We ran DD-r2SCAN + one-dimensional multiphonon theory with HSE06 coupling on F_i in baddeleyite-type hafnia (M_tot = 1 μ_B at q = 0, M_tot = 0 μ_B at q = -1, metastable state at q = 0) (remark: the host also self-traps holes; from an extrapolated curve; near or past the s-wave limit, so it only shows fast capture; such values missed their lab check badly, and real capture can be far faster) and found that its direct multiphonon-emission cross section for valence-band hole capture at room temperature, q = -1 is 1.8e-13 cm².